We ran r²SCAN, at 0 K, by one route on BaNiF4 [Cmc21] and found that its spontaneous polarisation is 7.1 μC/cm². As measured, it has a spontaneous polarisation of 6.7 μC/cm².
We ran r²SCAN+rVV10, at 0 K, by one route on MnTiO3 [R3c] and found that its spontaneous polarisation is 95.6 μC/cm².